At the one-shot HSE06 on r2SCAN+rVV10 orbitals and geometries level, a substrate-free ZrO₂ film 6 cation layers thick, cut parallel to the (101) plane of the tetragonal P42/nmc crystal (planes indexed in a 3.6 × 3.6 × 5.2 Å lattice, bare surfaces, 1 beryllium replacing zirconium and 1 oxygen vacancy per 45 Å² cell, dopants in the middle of the film) (remark: not checked against measurements; the doped film is only metastable) shows a solution energy per Be, taking up wurtzite BeO and giving off monoclinic ZrO₂ of 2.409 eV per Be. At the PBEsol ΔSCF on r2SCAN+rVV10 geometries level, a surface Co atom (bonded to 9 Co, and to S of the adsorbate; 0.1 Å above the adsorbate-free surface's top heavy atom; one of 3 alike) beside reacted COS (split into CO (on Co) and S (on Co)) on clean (0001) surface of cobalt (1.19 nm⁻² coverage) (remark: its lab check passed, but had no case like this; other products may be lower; about the mean of a spin-split line) shows a ΔEB(Co 2p3/2) relative to the substrate line of -0.10 eV. According to HSE06 hybrid DFT, interstitial Zr in monoclinic ZrO₂ [P2₁/c] (net magnetization 0 μB (q = +4), 1 μB (q = +3)) (remark: an unsure charge correction; such barriers missed their lab check, and real ones can be far lower) has a ΔEb for e⁻ capture (Marcus), initial charge state +4 of 0.66 eV. At the RPBE//r2SCAN+rVV10 level, bare Au(111) following oxygen adsorption, 1.1 × 10¹⁴ cm⁻² O added (cell area 0.87 nm²) (remark: r2SCAN+rVV10 missed its lab check on level shifts) shows a WF of 5.18 eV and a Δφ vs. the unmodified surface of 0.19 eV. At the HSE06 on r2SCAN geometries level, an extra Ir atom in amorphous GeO2 (charge +3, Fermi level at mid-gap, mean over cells' lowest sites) (remark: not checked against measurements; a learned potential made the glass) shows an E_sol (ref. free Ir atom) of -2.30 eV. According to rev-vdW-DF2, subsurface interstitial H under the TiN(100) surface (the most weakly bound atom of an adsorbed layer of 9.8 H atoms/nm² (7 per cell), with the others left on the surface, most stable site 2.15 to 4.3 Å deep) has a h_H above the clean-surface top atomic plane of -3.17 angstrom, a shortest H–Ti distance of 1.77 angstrom, a shortest H–N distance of 1.93 angstrom, a r(H···H) to the closest other H in the layer of 4.62 angstrom and a Bader net atomic charge Q(H) of -0.31 e. At the PBEsol (partly with r2SCAN force constants) + T-matrix and Boltzmann transport level, Er incorporated on the Ga sublattice in GaSb-I (uncharged, Er shifted off its lattice site, akin to an interstitial next to a vacancy, 1E20 defects per cm³, temperature 300 K, relaxation-time approx.) (remark: the same calculation in r2SCAN missed its lab check; from a small supercell, whose images affect the defect strongly; the host's gap nearly or wholly closes in this functional) shows a 50% accumulation frequency of the lattice thermal conductivity of 0.70 THz and a phonon mean free path at 50% cumulative thermal conductivity of 540 nm. At the r2SCAN meta-GGA level, Si on B's site next to interstitial H in BN [F-43m] (charge 0, C3v symmetry) shows a Si–H bond length at the defect of 1.415 angstrom and a total spin magnetic moment of 0 Bohr magnetons. At the DD-PBE0 on HSE06 geometries level, Mn on Ga's site next to Sc on Ga's site in wurtzite GaN [P63mc] (charge 0, spin 2, about Cs symmetry, nucleus: Mn with 4 N at 1.92 to 2.04 Å, part of the defect and with the most spin) shows a net unpaired spin inside the atomic Voronoi polyhedron of 3.733 electrons. According to ωB97M-V/SMD//B3LYP-D4, the aqueous cleavage of the Si-H bond of Si(OH)-H on an edge of a ten-atom cage cut from silicon and capped with H, as on a (100) face (a cluster model of silicon) by HF with H3O⁺ (1 M pre-complexed etchant, +3 explicit H2O, associative route) (remark: this method missed its lab check) has a free energy of activation ΔG_act (25 °C, max. rise from reactants or any prior minimum) of 73.0 kJ/mol and a log10(k_Eyring/s⁻¹) per bond at 25 °C with 1 mol/L pre-associated etchant of 0.0. According to HSE06 on r2SCAN geometries, an O atom (bonded to 2 In and 2 Zn; to 1 In and 2 Zn without the defect; 3.51 Å from the defect) at interstitial H (charge -1; as a hydroxyl; nearest metals Zn at 2.5 Å, Zn at 2.7 Å, In at 2.7 Å, In at 3.0 Å and In at 3.0 Å) in In-Zn-O in the amorphous phase (In:Zn at. ratio 2:1) (remark: such values missed their lab check; a learned potential made the glass; the structure isn't a minimum in HSE06; it may ionize in a larger cell; metals trap two of the electrons, and in HSE06 such forms are almost never as stable as charge +1; includes a lasting rearrangement of the glass) has a ¹⁷O QCC (C_Q) of 4.16 MHz. At the r2SCAN on HSE06 geometries level, Y on Al's site next to Zr on Al's site in alpha-Al2O3 [R-3c] (charge 0, spin 1/2, about C3 symmetry, nucleus: Zr with 6 O at 2.05 to 2.16 Å, part of the defect and with the most spin) (remark: hardly checked against measurements for such a metal; the orbital term is left out, and may be large; the isotropic part lacks core polarization; in a test radical the isotropic part was over 25% off the all-electron value) shows an anisotropic component (A∥ − A_iso)/2 of the ⁹¹Zr hyperfine tensor of -14.5 MHz. At the PBEsol on HSE06 geometries level, B incorporated on the Al sublattice paired with Be incorporated on the Al sublattice in wurtzite AlN [P6₃mc] (0 charge state, S = 1/2, symmetry close to C1) shows a sum of Al atomic spin populations of 0.03 electrons, a sum of B atomic spin populations of -0.01 electrons, a sum of Be atomic spin populations of 0.01 electrons and a sum of N atomic spin populations of 0.97 electrons. At the PBEsol ΔSCF on r2SCAN+rVV10 geometries level, an N atom (bonded to 3 H, and to Ta of the surface) of intact adsorbed NH3 on bare cubic TaN(100), distorted (coverage 0.65 per nm²) (remark: not checked against measurements; the thin slab distorts; the surface is metastable, as it has a lower form; the slab is probably too thin, so it may be 0.4 eV off) shows an EB(N 1s) + Φ(adsorbate-free surface) − EB(N 1s of N bonded to 3 H in gas-phase NH₃) of -1.07 eV. According to r2SCAN meta-GGA, beryllium on the aluminum sublattice at the Sb-core 30° Shockley partial dislocation in AlSb [F-43m] (Burgers vector 1/6⟨112⟩, line along ⟨110⟩, glide plane (111), core structure: glide set, with its core atoms paired along the line, one defect per 17.5 Å of line) has a distance between beryllium and its closest atom in the bulk, charge -1 of 2.50 angstrom and a net charge on the beryllium atom from Löwdin population analysis, for the bulk defect with total charge -1 of 1.30 e. According to r2SCAN meta-GGA, one impact of a neutral 25 eV Ar atom on initially bare W(110), after adding 7.1 Cl per nm² (incident along the normal, aimed at a point 0.1 Å from the highest atom, which is Cl, on a line that passes 0.08 Å from Cl 1.9 Å above the top and 1.30 Å from W 0.1 Å below the top, slab at 0 K) (remark: not checked against measurements; one trajectory, not a mean; too near zero to tell its sign) has an energy of the relaxed post-impact slab and all outgoing species at rest, relative to the initial slab plus the isolated projectile of 0.07 eV. At the r2SCAN molecular dynamics level, the recoil ejection of SiH from the surface of H-capped Si₀.₅Ge₀.₅(100)-(2×1) surface (one H per dimer atom) to which 1.6 O per nm² have been added (11.69 eV recoil of SiH as a whole along the outward surface normal, with 2 Si-Ge and 1 Si-O bonds to the surface and Si 1.36 Å below the highest atom, 1.22 nm² cell, 0 K, single trajectory) shows a normal kinetic energy of SiH at 6.11 fs of 10.46 eV, a normal kinetic energy of SiH at 12.92 fs of 7.54 eV, a normal kinetic energy of SiH at 19.96 fs of 5.18 eV, a normal kinetic energy of SiH at 30.08 fs of 3.22 eV, a normal kinetic energy of SiH at 42.14 fs of 2.05 eV and a normal kinetic energy of SiH at 56.86 fs of 1.42 eV. At the r2SCAN ΔSCF on r2SCAN+rVV10 geometries level, a C atom (in C4H11GaN2; bonded to 3 H and N; one of 3 alike) of the adsorbed product of the step O-Ga(NMe2)2* + H → O-Ga(NMe2)(NMeCH2)* + H2 (earlier: Ga(NMe2)3 monomer binds at O-H and loses NMe2 as HNMe2) on α-cristobalite SiO2(101) with 4.9 single silanols per nm² (coverage 0.61 per nm²) (remark: its lab check passed, but had no case like this; the product may have lower forms) shows a BE(C 1s) relative to E_vac of the surface prior to adsorption (single-line experimental calibration) of 291.47 eV. At the r2SCAN meta-GGA level, an O vacancy in a sandwich of amorphous Al₂O₃ between TiN(001) electrodes (distance to the outermost electrode plane 3.8 Å, interface 1, in am-Al₂O₃, coordination 3 Al, sheet density 8.6×10¹³ cm⁻²) (remark: one site in one model; includes a wider rearrangement of the stack; not checked against measurements) shows an E_scav of this O onto an interior N site of the electrode, that N pushed towards or into the interface (negative = favourable) of 5.61 eV. At the RPBE//rev-vdW-DF2 level, *AlH₃F → *AlH₂F + *H on the Al/Ru-terminated RuAl(110) facet (remark: the barrier may be too low, as DFT didn't follow the whole path) shows an activation energy (Ea) relative to the adsorbed reactant state of 0.08 eV. At the optB88-vdW//rev-vdW-DF2 level, adsorbed CHOH on Rh(111) bearing 1.3 preadsorbed 1,1,1,5,5,5-hexafluoroacetylacetonate (hfac) groups per nm² (1.57 nm² cell, hfac: hexafluoroacetylacetonate) (remark: the same calculation in rev-vdW-DF2 missed its lab check on clean surfaces) shows a formation energy w.r.t. CH₄(g) + H₂O(g) + H₂(g) of 0.97 eV. According to HISS + one-dimensional multiphonon theory with HSE06 coupling, a vacancy of O in wurtzite BeO [P63mc] (net spin 0 μB at charge -2 and 1 μB at charge -3) (remark: a lower electronic state was found; one charge is never the lowest (negative U); one vibration describes it poorly; the repulsion is overstated; such values missed their lab check badly, and real capture can be far faster) has a σn (direct multiphonon, 300 K, q = -2) of 2.4e-21 cm². According to HISS, an O vacancy near the interface of GeO2 on Ge(001) (0.4 Å into the amorphous GeO2 from interface 1, at a site bonded to 2 Ge) (remark: one site in one model; shallow levels aren't counted) has a stable charge state throughout the Ge band gap of 0.00 e. At the r2SCAN on HSE06 geometries level, Sr incorporated on the La sublattice paired with Y incorporated on the La sublattice in A-La₂O₃ (charge 0, spin 1/2, about C1 symmetry, nucleus: Sr with 7 O at 2.42 to 2.88 Å, part of the defect, 2.72 Å from the atom with the most spin) (remark: a lower, rearranged state exists; the isotropic part lacks core polarization) shows a ⁸⁷Sr Fermi contact constant a of 7.31 MHz and an axial hyperfine constant b(⁸⁷Sr) (with A∥ = a + 2b) of 0.35 MHz. According to G0W0@ωB97X-D3(BJ)//ωB97X-D3(BJ), gaseous ZnMe(iBu) (name: isobutyl(methyl)zinc) (remark: not checked against measurements) has a vertical ionization energy from occupied level 14 (counted from the HOMO, degenerate levels as one) of 21.4 eV, a vertical ionization energy from occupied level 15 (counted from the HOMO, degenerate levels as one) of 21.6 eV, a vertical ionization energy from occupied level 16 (counted from the HOMO, degenerate levels as one) of 22.3 eV and a vertical ionization energy from occupied level 17 (counted from the HOMO, degenerate levels as one) of 25.2 eV. At the optB88-vdW//rev-vdW-DF2 level, the reaction SiH3N(CH3)2* → N(CH3)2* + SiH3* on Co/Si-terminated CoSi(100) precovered with 4.3 PF3 per nm² (1.17 nm² cell) (remark: the same calculation in rev-vdW-DF2 missed its lab check on clean surfaces' barriers; an adsorbed state may be short-lived; only an estimate, as no saddle converged) shows an activation energy (Ea) relative to the adsorbed reactant state of 2.22 eV. According to harmonic transition-state theory on RPBE//rev-vdW-DF2, the reaction Ir(C2H4)2(Cp)* → Ir(C2H4)(Cp)* + C2H4* on Ir(211) precovered with 5.5 H per nm² (A = 1.82 nm²) (remark: an adsorbate's ring lies on the surface, and has nearly left its metal; may be too fast, as any rise to the separated fragments isn't counted) has a log10 of the rate constant of the forward reaction in s⁻¹ at 200 °C of 9.2, a log10 of the rate constant of the forward reaction in s⁻¹ at 300 °C of 9.8 and a log10 of the rate constant of the forward reaction in s⁻¹ at 400 °C of 10.3. At the r2SCAN meta-GGA level, interstitial hydrogen near the interface between amorphous Al₂O₃ and the underlying amorphous SiO₂ (host a-SiO₂, depth from interface 1: 0.7 Å, bonded neighbors: 1 O at q = +1, 2 Al at q = -1, Fermi level: VBM of a-Al₂O₃, reservoir: H₂ molecules) (remark: one site in one model; its depth differs with its charge; not checked against measurements) shows an E_form(q = -1) of 3.45 eV. According to GGA-PBEsol, Pca2₁ HfO₂ with Y on 6.25% and Mo on 3.12% of the cation sites (relaxed lattice parameters and positions (zero stress), one Hf₂₉Y₂MoO₆₄ SQS, no configurational averaging) (remark: not checked against measurements) has a Hill average of the bulk modulus, KH of 207 GPa and a VRH shear modulus of 107 GPa. According to LAK on r2SCAN geometries, an O atom (bonded to 2 Ga and 2 Zn at 1.91 to 2.12 Å) in Ga-Zn-O in the amorphous phase (Ga:Zn at. ratio 5:1) (pristine structure from quench run 4) (remark: such values missed their lab check; a learned potential made the glass) has a ¹⁷O QCC (C_Q) of -2.24 MHz. At the RPBE on r2SCAN geometries level, dissolved Be in IrSi [Pnma] (rich limits set by the pure elements or spontaneous vacancies, ignoring other compounds) (remark: not checked against measurements) shows an activation energy for interstitial diffusion at equilibrium under Ir-rich conditions, referenced to the most stable site of 1.64 eV and an activation energy for interstitial diffusion at equilibrium under Si-rich conditions, referenced to the most stable site of 1.83 eV. According to LAK with a full core hole on r2SCAN geometries, an O atom (neighbours Zn at 1.88 Å (which has 3 O), Zn at 1.96 Å (4 O), Zn at 2.00 Å (4 O), Zn at 2.08 Å (4 O)) in Ga-Zn-O in the amorphous phase (Ga:Zn at. ratio 1:5) (defect-free, melt-quenched sample 4, broadened by 1 eV, energy scale aligned to the experimental peak of ZnO) (remark: not checked against measurements; a learned potential made the glass) has a maximum cross-section σ_max of the 1st of 5 O K-edge absorption peaks of 0.80 Mb, an absolute height of the 2nd of 5 peaks in the oxygen K-edge absorption spectrum of 0.82 Mb, a peak absorption cross section σ_peak at the oxygen K edge (3rd peak out of 5) of 0.96 Mb, a σ_abs at the 4th of 5 O K-edge maxima of 0.51 Mb and a σ_abs at the 5th of 5 O K-edge maxima of 0.39 Mb.